crystal & symmetry & system & functional & work function φ [eV] \\
\hline
Zr$_2$Ni$_3$Si$_4$ (zirconium nickel silicide) & Cmce & (110) face, nonmagnetic calculation & r²SCAN & 4.37 \\
intermetallic ScIrZn & Cmcm & (130) face & r²SCAN & 3.89 \\